DFT results

crystal; space group; case; theory; result
GaIn3O6; R3; +1% biaxial strain in the (0001) plane; DFT (PBE); lattice strain Δd/d_0 of the (0001) planes -0.901 %
SnAgN; P63mc; -; DFT-LDA; formation energy per atom 0.21 eV atom⁻¹